Calculated properties

## cubic Y$_2$O$_3$, Ge-O pair (Ge$_{\mathrm{Y}}$–O$_{\mathrm{i}}$)
DFT (r2SCAN) results
metastable charge-state transition level (+/0) referenced to the VBM: 1.55 eV
metastable charge-state transition level (2-/3-) referenced to the VBM: 2.97 eV

## triclinic FeBiOTe$_2$(0 0 1) surface [P1, triclinic], outermost layer Te, subsurface Bi and, on the other side, outermost layer Te, subsurface Fe
DFT (r2SCAN) results
average surface formation energy: 0.093 J/m2
mean direction-averaged surface stress (tensile positive): 0.5 N/m

## defect chalcopyrite Al$_2$ZnSe$_4$, self-trapped hole polaron
DFT (r2SCAN) results
polaron stabilization energy: 0.16 eV
level energy relative to the VBM (E − E$_{VBM}$): 0.83 eV
energy cost of the lattice distortion: 0.67 eV

## rock-salt ScN [Fm$\bar{3}$m, cubic], N-site C (CN), in the growth environment that most promotes this defect
r2SCAN with HSE06 band edges results
defect formation energy E^f for a mid-gap Fermi level: 1.02 eV

## D03 Fe$_3$Ge(1 0 0) surface, outermost layer FeGe, subsurface 2 Fe
DFT (r2SCAN) results
work function: 4.03 eV

## monoclinic Sn$_5$Cu$_6$ [C2/c, monoclinic], isolated Mn solute atom
DFT (r2SCAN) results
remark: it replaces Cu; with a chemical potential of 0.0 eV for the replaced atom
solution energy referenced to the solute's elemental chemical potential: -0.06 eV

## trigonal Ge$_3$TeSe$_2$ [P3m1, trigonal], Te-site N (NTe), in the growth environment that most promotes this defect
r2SCAN+rVV10 with HSE06 band edges results
defect formation energy at the valence band maximum (q = 0): 1.94 eV
defect formation energy at the valence band maximum (q = -1): 1.94 eV

## grossular (Al$_2$Ca$_3$Si$_3$O$_{12}$), Al-site vacancy (VAl)
r2SCAN with HSE06 band edges results
remark: further charges may be stable
full width at half maximum of the emission band at 300 K for electron capture at charge -2: 0.77 eV

## orthorhombic Al$_5$Co$_6$Mn(0 1 0) surface [Cmmm, orthorhombic], outermost layer Co$_2$Al$_2$, subsurface MnCo$_2$Al
DFT (r2SCAN) results
average surface stress (f$_{xx}$ + f$_{yy}$)/2 (positive in tension): 1.6 N/m

## monoclinic ZrO$_2$ [P2$_1$/c, monoclinic], Ge-vacancy pair (GeZr–VZr)
PBE0 results
remark: Ge_Zr–v_Zr(-4) may not be converged; Ge_Zr–v_Zr(-6) may not be converged
charge-state transition level (4-/6-) referenced to the VBM: 4.74 eV

## orthorhombic MnB [Cmcm, orthorhombic], isolated Si solute atom
DFT (r2SCAN) results
remark: it replaces B
ΔH$_{sol}$ at saturation: 1.58 eV
ΔV: 8.6 Å³ per solute atom

## maricite-type VMgAgO$_4$, vanadium-site vacancy (v$_{\mathrm{V}}$)
r2SCAN with HSE06 band edges results
remark: further charges may be stable
unpaired electron count at charge +3: 0.00
unpaired electron count at charge +2: 1
unpaired electron count at charge +1: 4
unpaired electron count at charge -2: 3
unpaired electron count at charge -4: 1
unpaired electron count at charge -5: 0.00

## beta-CuSCN [P6$_3$mc, hexagonal], S-site As (AsS)
r2SCAN with HSE06 band edges results
remark: further charges may be stable
charge-state transition level (0/-) referenced to the VBM: 1.28 eV
charge-state transition level (0/-) under the CBM: 1.92 eV

## tetragonal Ag$_2$SrSi$_2$(1 0 1) surface [I4/mmm, tetragonal], outermost layer Ag, subsurface Si and, on the other side, outermost layer Sr, subsurface Ag
DFT (r2SCAN) results
average surface formation energy: 1.07 J/m2
mean direction-averaged surface stress (tensile positive): 0.4 N/m

## trigonal CsK$_2$HoP$_2$O$_8$ [P$\bar{3}$m1, trigonal], Cs-site Ba (BaCs), in the growth environment that most promotes this defect
r2SCAN with HSE06 band edges results
defect formation energy at the valence band maximum (q = +1): -2.93 eV
defect formation energy at the valence band maximum (q = 0): 2.33 eV
defect formation energy at the valence band maximum (q = -1): 8.57 eV

## triclinic ordered Hf$_{0.75}$Zr$_{0.25}$O$_2$ [P$\bar{1}$, triclinic], O-site vacancy (VO), crystallographic site 2i, (x, y, z) = (0.43, 0.35, 0.83)
r2SCAN with HSE06 band edges results
remark: further charges may be stable
unpaired electron count at charge +2: 0.00
unpaired electron count at charge +1: 1
unpaired electron count at charge 0: 0.00